Al2 As1 Bi2 In1 in P3m1 was studied in DFT (r2SCAN), where its density of states within about 0.2 eV of the Fermi level equals 0.057 states/eV per atom.

Within DFT (PBEsol), Au1 Ni1 Te2 in R-3m (lattice parameters set to AgNiTe2 values) is found to have a density of states within about 0.2 eV of the Fermi level of 0.605 states/eV per atom, a mean Fermi velocity of 6.841 10⁵ m/s, a Drude plasma energy (mean over directions) of 6.676 eV, a Drude plasma energy (in the basal plane) of 7.079 eV, a Drude plasma energy (along c) of 5.788 eV and a resistivity times mean free path, ρλ (mean over directions) of 9.090 10⁻¹⁶ Ω m².

Within hybrid DFT (HSE06), Al1 Sc3 Si2 in Immm (+1.12% shear, axes [100] and [010]) is found to have a density of states within about 0.2 eV of the Fermi level of 0.447 states/eV per atom, an energy relative to the unstrained cell of 0.781 meV/atom and a shear stress of 1.194 GPa.

Within TM, HfScCu in I4mm (on the lattice of HfTiCu) is found to have a density of states within about 0.2 eV of the Fermi level of 1.287 states/eV per atom and a mean Fermi velocity of 2.203 10⁵ m/s.